Within r2SCAN+rVV10, the (010) surface plane of HfZrH₄ (C2/m) (3.5 Å thick film) is found to have a mean density of states in a window of roughly ±0.2 eV centred on EF of 0.416 states/eV per atom. Within GGA-PBE, the (112̄0) surface plane of TaNbN₂ (P6̄m2) (7.4 Å thick film) is found to have a mean density of states in a window of roughly ±0.2 eV centred on EF of 0.478 states/eV per atom. Within r²SCAN, the (100) surface plane of WMoN₂ (Imm2) (4.3 Å thick film) is found to have a mean density of states in a window of roughly ±0.2 eV centred on EF of 0.661 states/eV per atom. A (010)-oriented film of HfVO₄ (t_film ≈ 13 Å, surface ∥ parent {110}_tet, Se replacing the outermost O) was studied in r²SCAN, where its mean density of states in a window of roughly ±0.2 eV centred on EF equals 0.264 states/eV per atom, its spin polarisation in the vicinity of the Fermi level equals 89.25 % and its highest spin magnetic moment among all atomic sites equals 1.114 μB. Within DFT-LDA, the (110) surface plane of TaNbC₂ (P4/mmm) (6.6 Å thick film) (remark: doubtful) is found to have a mean density of states in a window of roughly ±0.2 eV centred on EF of 0.420 states/eV per atom. Within GGA-PBEsol, the (11-20) surface of GePbCSn (P3m1) (6.1 Å film) is found to have a mean density of states in a window of roughly ±0.2 eV centred on EF of 0.518 states/eV per atom. Within GGA-PBEsol, the (100) surface plane of CaCoNiAs₂ (I4̄m2) (8.0 Å thick film) is found to have a mean density of states in a window of roughly ±0.2 eV centred on EF of 0.658 states/eV per atom, a spin polarisation in the vicinity of the Fermi level of -2.95 % and a highest spin magnetic moment among all atomic sites of 0.292 μB. Within GGA-PBE, the (001) surface plane of CoAl₆ (C2/m) (12.7 Å thick film) is found to have a mean density of states in a window of roughly ±0.2 eV centred on EF of 0.444 states/eV per atom. A (0001)-oriented film of TaGe₂ (thickness ~11 Å, As replacing the outermost Ge atoms) was studied in GGA-PBE, where its mean density of states in a window of roughly ±0.2 eV centred on EF equals 0.328 states/eV per atom. The (111) surface plane of L12 Fe₃Pd (Pm3̄m) (4.3 Å thick film) was studied in GGA-PBE, where its mean density of states in a window of roughly ±0.2 eV centred on EF equals 1.294 states/eV per atom, its spin polarisation in the vicinity of the Fermi level equals -71.15 % and its highest spin magnetic moment among all atomic sites equals 2.715 μB. Within GGA-PBEsol, L10 MnGa (P4/mmm) is found to have a mean density of states in a window of roughly ±0.2 eV centred on EF of 0.462 states/eV per atom, a mean Fermi speed of 5.264 10⁵ m/s, a spin polarisation in the vicinity of the Fermi level of -26.39 % and a highest spin magnetic moment among all atomic sites of 2.374 μB. The (101̄0) surface plane of HfZr (R3̄m) (6.3 Å thick film) was studied in GGA-PBE, where its mean density of states in a window of roughly ±0.2 eV centred on EF equals 1.274 states/eV per atom. Within DFT-LDA, the (010) surface plane of Sn₂GeSi (Cm) (8.2 Å thick film) (remark: doubtful) is found to have a mean density of states in a window of roughly ±0.2 eV centred on EF of 0.519 states/eV per atom. TiAlN₂ (P3m1) was studied in r²SCAN, where its mean density of states in a window of roughly ±0.2 eV centred on EF equals 0.502 states/eV per atom and its mean Fermi speed equals 2.083 10⁵ m/s. Within GGA-PBE, L11 PtCu is found to have a mean density of states in a window of roughly ±0.2 eV centred on EF of 0.435 states/eV per atom and a mean Fermi speed of 7.312 10⁵ m/s. Within GGA-PBE, the (110) surface plane of ScVAl₂ (Pmmm) (9.1 Å thick film) is found to have a mean density of states in a window of roughly ±0.2 eV centred on EF of 1.200 states/eV per atom. Within GGA-PBE, TaMoN₂ (P3̄m1) is found to have a mean density of states in a window of roughly ±0.2 eV centred on EF of 0.407 states/eV per atom, an isotropic shear modulus μ (Hill approximation) of 213.2 GPa, a Young's modulus (Voigt–Reuss–Hill average) of 527.9 GPa, an elastic tensor component C11 of 543.3 GPa, an elastic tensor component C12 of 223.3 GPa and an elastic tensor component C13 of 185.5 GPa. Within rev-vdW-DF2, PtCu2 (I4/mmm) is found to have a mean density of states in a window of roughly ±0.2 eV centred on EF of 0.370 states/eV per atom and a mean Fermi speed of 7.963 10⁵ m/s. Within GGA-PBEsol, a sheet of 1T-TiSe2 (P-3m1) (5 layers) is found to have a mean density of states in a window of roughly ±0.2 eV centred on EF of 0.319 states/eV per atom. The (100) surface plane of Sc₃CoC₄ (Immm) (5.1 Å thick film) was studied in GGA-PBEsol, where its mean density of states in a window of roughly ±0.2 eV centred on EF equals 0.874 states/eV per atom. Y₂PtZn (P4/mmm) was studied in DFT-LDA, where its mean density of states in a window of roughly ±0.2 eV centred on EF equals 0.600 states/eV per atom and its mean Fermi speed equals 4.517 10⁵ m/s. The (001) surface of MnP-type PdSi (Pnma) (9.1 Å film) was studied in r2SCAN+rVV10+SOC (remark: doubtful), where its mean density of states in a window of roughly ±0.2 eV centred on EF equals 0.426 states/eV per atom. Within GGA-PBE, the (112̄0) surface plane of Si₂CGe (P3m1) (8.7 Å thick film) is found to have a mean density of states in a window of roughly ±0.2 eV centred on EF of 0.172 states/eV per atom. Within GGA-PBE, a (110) film of RuNiAl2 (about 10 Å thick, with Ti for the outermost Al) is found to have a mean density of states in a window of roughly ±0.2 eV centred on EF of 0.656 states/eV per atom. Within DFT-LDA, the (101̄0) surface plane of NiZnSn₂ (P3̄m1) (14.4 Å thick film) is found to have a mean density of states in a window of roughly ±0.2 eV centred on EF of 0.436 states/eV per atom. Ca2CuO2Br2 (I4/mmm) was studied in r2SCAN+D3(BJ), where its mean density of states in a window of roughly ±0.2 eV centred on EF equals 0.117 states/eV per atom. Within WC, the (111) surface plane of gamma-FeSi₂ (15.6 Å thick film) is found to have a mean density of states in a window of roughly ±0.2 eV centred on EF of 0.864 states/eV per atom and a highest spin magnetic moment among all atomic sites of 0.000 μB. The (100) surface plane of C54 TiGe₂ (Fddd) (3.8 Å thick film) was studied in PW91, where its mean density of states in a window of roughly ±0.2 eV centred on EF equals 0.691 states/eV per atom. Within GGA-PBE, MoW5 (Cmmm) is found to have a mean density of states in a window of roughly ±0.2 eV centred on EF of 0.491 states/eV per atom. The (111) surface of L12 TiNi3 (Pm-3m) (4.1 Å film) was studied in GGA-PBEsol, where its mean density of states in a window of roughly ±0.2 eV centred on EF equals 1.192 states/eV per atom. The (010) surface of ZrTiN2 (Pmmn) (4.5 Å film) was studied in GGA-PBEsol, where its mean density of states in a window of roughly ±0.2 eV centred on EF equals 0.485 states/eV per atom. Within GGA-PBEsol, the (010) surface of HfTiSi4 (Amm2) (3.6 Å film) is found to have a mean density of states in a window of roughly ±0.2 eV centred on EF of 1.144 states/eV per atom.